r²SCAN+rVV10 run on beryllium-doped tetragonal ZrO₂ (space group P42/nmc) with Be on 3.12% of its cation sites and compensating vacancies on 1.56% of its O sites, ε_xx = ε_yy = -2% referred to the polar phase's (111) plane, this phase's own lowest-energy orientation, one SQS realization, Zr₃₁BeO₆₃ finished: mean Born effective charge on Be atoms = 2.05 e, mean Born effective charge on Zr atoms = 5.38 e, mean Born effective charge on O atoms = -2.68 e
r²SCAN+rVV10 run on Be-doped monoclinic Hf₀.₅Zr₀.₅O₂ (P21/c) with Be on 3.12% of cation sites and charge-compensating vacancies on 1.56% of O sites, ε_xx = ε_yy = +2% referred to the polar phase's (111) plane, this phase's own lowest-energy orientation, one SQS realization, Zr₁₆Hf₁₅BeO₆₃ finished: mean Born effective charge on Be atoms = 2.01 e, mean Born effective charge on Hf atoms = 5.17 e, mean Born effective charge on Zr atoms = 5.23 e, mean Born effective charge on O atoms = -2.59 e